compound; theory; remark; result
non-crystalline Zr0.67Hf0.17Ba0.16O1.84; r2SCAN with HSE06's shift; a learned potential made the glass; "calculated Tauc band gap 5.26 eV; refractive index at a wavelength of 633 nm 2.084"
non-crystalline Sn0.65Zn0.23Ga0.12O1.71; r2SCAN with HSE06's shift; a learned potential made the glass; refractive index at a wavelength of 633 nm 2.049
amorphous Hf68Zr19Si13 oxide; r2SCAN with HSE06's shift; a learned potential made the glass; "calculated Tauc band gap 5.45 eV; refractive index at a wavelength of 633 nm 2.051"
non-crystalline Ge26Sb35Se39; r2SCAN+rVV10; a learned potential made the glass; "gravimetric density 5.273 g/cm³; modulus of elasticity 28.2 GPa; average number of nearest neighbors per atom 2.93; average bond distance 2.614 Å; energy of formation -0.0610 eV/atom"
non-crystalline Ge28Se21Sn6Te45; r2SCAN with HSE06's shift; a learned potential made the glass; refractive index at a wavelength of 1550 nm 4.084
amorphous Si50Ca26B13Y11 oxide; r2SCAN+rVV10; a learned potential made the glass; "gravimetric density 2.943 g/cm³; modulus of elasticity 70.8 GPa; average coordination number of the cations 4.75; average bond distance 1.978 Å; energy of formation -3.15 eV/atom"
non-crystalline Ge47S30Te23; r2SCAN; a learned potential made the glass; static relative permittivity 24.1
non-crystalline As48In17Se35; r2SCAN with HSE06's shift; a learned potential made the glass; refractive index at a wavelength of 1550 nm 3.449
non-crystalline Ta0.56Sc0.44O2.06; r2SCAN+rVV10; a learned potential made the glass; "gravimetric density 6.563 g/cm³; modulus of elasticity 116 GPa; average coordination number of the cations 5.93; average bond distance 2.040 Å; energy of formation -3.33 eV/atom"
a-Al17Co50Fe21Nb12; r2SCAN; a learned potential made the glass; "gravimetric density 7.561 g/cm³; average number of nearest neighbors per atom 12.5; average bond distance 2.613 Å; energy of formation -0.0325 eV/atom"
non-crystalline In0.35Al0.27Zn0.2Sn0.18O1.49; r2SCAN with HSE06's shift; a learned potential made the glass; refractive index at a wavelength of 633 nm 1.962
non-crystalline Hf0.76Al0.12Zr0.12O1.94; r2SCAN+rVV10; a learned potential made the glass; "gravimetric density 8.538 g/cm³; modulus of elasticity 152 GPa; average coordination number of the cations 6.30; average bond distance 2.084 Å; energy of formation -3.67 eV/atom"
non-crystalline Al0.63Y0.28Si0.09OxNy (N/(N+O) = 0.29); r2SCAN; a learned potential made the glass; static relative permittivity 11.4
non-crystalline S32Si10Te58; r2SCAN+rVV10; a learned potential made the glass; "gravimetric density 4.443 g/cm³; modulus of elasticity 16.6 GPa; average number of nearest neighbors per atom 2.33; average bond distance 2.521 Å; energy of formation -0.101 eV/atom"
non-crystalline Si0.77Ca0.23OxNy (N/(N+O) = 0.18); r2SCAN; a learned potential made the glass; static relative permittivity 7.03
a-B11Co39Fe50; r2SCAN; a learned potential made the glass; "gravimetric density 7.939 g/cm³; average number of nearest neighbors per atom 12.6; average bond distance 2.504 Å; energy of formation 0.0399 eV/atom"